First-principles data

ZnCd4S2Se3 (space group R3m), +1% biaxial strain in the (0001) plane
functional: PET-OMAD-S (machine-learned potential)
volume: 25.9 Å³ per atom

ordered NbW0.5Mo0.5C2 (space group P3m1, #156)
functional: PET-OMat-S (machine-learned potential)
formation energy: -0.19 eV per atom

ordered Cs0.5K1.5AgSb (space group Pm, #6)
functional: r²SCAN
volume: 36.5 Å³ per atom

Mn2Se4Sn (space group Cmmm, #65)
functional: GGA-PBEsol
remark: without LO-TO splitting
highest zone-center phonon: 223 cm⁻¹

TaSi2 (tantalum disilicide) (space group Cmcm, #63), using the HfSi2 cell parameters
functional: DFT-LDA
density of states within about 0.2 eV of the Fermi level: 0.444 states/eV per atom

Fr2K6Te3Se (space group Fmm2), on the lattice of Fr2Rb6Te3Se
functional: GGA-PBEsol
remark: without LO-TO splitting
highest zone-center phonon: 115 cm⁻¹

AgCuSiTe4Zn (space group I-4, #82)
functional: HSE
formation energy: -0.29 eV per atom

Mg2O4Pd (space group Cmmm, #65)
functional: WC
elastic Debye temperature: 574.3 K

Al2In2N3Sb (space group Pm, #6), (100) plane strained biaxially by +3%
functional: HSE
calculated band gap: 0.00 eV

LaYH4 (space group P4/mmm), 1 + 1 superlattice
functional: DFT-LDA
volume: 12.6 Å³ per atom

AuLiO2 (space group Cmcm, #63)
functional: PBEsol+D3(BJ)
electron effective mass: 0.82 electron masses

LiIBr2 (space group P63/mmc)
functional: r²SCAN
remark: doubtful
mean electronic relative permittivity: 4.438
long-wavelength refractive index (mean over directions): 2.107

O5Sc2Sr2 (space group C2/m, #12), at a pressure of 5 GPa
functional: GGA-PBEsol
lowest optical phonon at the zone centre (negative if imaginary): 122.2 cm⁻¹
mean electronic relative permittivity: 4.318
long-wavelength refractive index (mean over directions): 2.078

ordered PbGe0.25Sn0.75 (space group Cmm2, #35), +2.4% uniaxial strain parallel to [001]
functional: GGA-PBEsol
remark: without LO-TO splitting
highest zone-center phonon: 187 cm⁻¹

Al4As5B (space group I-4, #82)
functional: r²SCAN
static dielectric constant: 10.6

ordered Ga0.5Al0.5N (space group R-3m, #166)
functional: GGA-PBEsol
volume: 8.9 Å³ per atom